Simulation summary

WRh2Pd in Pmmn
functional: r²SCAN
Drude plasma frequency: 3.75 eV
rms electron group velocity at EF: 3.35 ×10⁵ m/s
ρ0λ product: 13.1 ×10⁻¹⁶ Ω m²
smallest principal plasma frequency: 3.08 eV
maximum plasma frequency: 4.33 eV
resistivity–mean free path product along the best axis: 10.1 ×10⁻¹⁶ Ω m²

La2Co2Ni in C2/m
functional: r²SCAN
Drude plasma frequency: 1.65 eV
rms electron group velocity at EF: 1.83 ×10⁵ m/s
ρ0λ product: 36.9 ×10⁻¹⁶ Ω m²
smallest principal plasma frequency: 1.56 eV
maximum plasma frequency: 1.80 eV
resistivity–mean free path product along the best axis: 30.7 ×10⁻¹⁶ Ω m²

MnNiZnGa in F-43m
functional: r²SCAN
Drude plasma frequency: 6.37 eV
rms electron group velocity at EF: 7.20 ×10⁵ m/s
ρ0λ product: 10.4 ×10⁻¹⁶ Ω m²
degree of transport spin polarisation: 74 %

Ti5Ir6Al in Immm
functional: r²SCAN
Drude plasma frequency: 3.63 eV
rms electron group velocity at EF: 3.70 ×10⁵ m/s
ρ0λ product: 17.2 ×10⁻¹⁶ Ω m²
smallest principal plasma frequency: 1.95 eV
maximum plasma frequency: 5.30 eV
resistivity–mean free path product along the best axis: 8.82 ×10⁻¹⁶ Ω m²